Computed values

PBE+U gives triclinic Na₄CoP₂O₈ (space group P1̄, triclinic) an energy of formation of -2.45 eV/atom.

r2SCAN+rVV10 gives InGaSb2 (space group P3m1) a volume of 31.7 Å³/atom.

DFT-LDA predicts that Al4C2Ge (space group R3m) has a density of states within about 0.2 eV of the Fermi level of 0.282 states/eV per atom.

GGA-PBE predicts that tetragonal PbTi₂SnSe₆ (space group P4/mmm, tetragonal) has an energy of formation of -0.54 eV/atom.

r²SCAN predicts that rhombohedral EuSrAsI (space group R3m, rhombohedral) has a net moment of 1.75 μB/atom.

SCAN gives trigonal Si₃CGe₂ (space group P3m1, trigonal) (remark: doubtful) a density of states within about 0.2 eV of the Fermi level of 0.082 states/eV per atom.

GGA-PBEsol gives Fe4Co3Pt (space group P4/mmm) a net moment of 2.12 μB/atom.

PET-OMat-S (machine-learned potential) predicts that rhombohedral YSc₂Ga₂N₅ (space group R3̄m, rhombohedral) has a shear modulus (Hill average) of 67.04 GPa, a Young's modulus (Hill average) of 178.9 GPa, an elastic constant C11 of 337.7 GPa, an elastic constant C12 of 124.5 GPa, an elastic constant C13 of 86.02 GPa and an elastic constant C33 of 353.0 GPa.